Computed values

Ni₂SnO₄ (nickel tin oxide) in Fd3̄m by DFT-r2SCAN (remark: not the ground state) => electron effective mass m* 0.33 mₑ
SrPtO3 in Cmcm by DFT-HSE06 (remark: doubtful) => electron effective mass m* 1.08 mₑ
Mg₂In₂Se₅ (magnesium indium selenide) in P3̄m1 by PBEsol+D3(BJ) => electron effective mass m* 0.10 mₑ
HfHgSe2 in P3m1 by DFT-PBEsol (remark: doubtful: the gap is so narrow that the bands may be inverted) => electron effective mass m* 0.27 mₑ
Ba₂MgS₃ (barium magnesium sulfide) in Immm by DFT-r2SCAN => electron effective mass m* 0.45 mₑ
Mg₃ZnGe₂O₈ in P3̄m1 by r2SCAN+rVV10 => electron effective mass m* 0.35 mₑ
Ga₃BP₄ in P4̄m2 by TM => electron effective mass m* 0.34 mₑ
AlAsO4 in F-43m by LDA+U => electron effective mass m* 0.52 mₑ
ScGaO3 in R32 by DFT-r2SCAN => electron effective mass m* 0.50 mₑ
BeAg₂GeS₄ in I4̄ by DFT-r2SCAN => electron effective mass m* 0.24 mₑ
MgHg₂ZnTe₄ (magnesium mercury zinc telluride) in I4̄2m by DFT-r2SCAN => electron effective mass m* 0.07 mₑ
RbPtO₆I in P312 by TASK (remark: doubtful) => electron effective mass m* 1.94 mₑ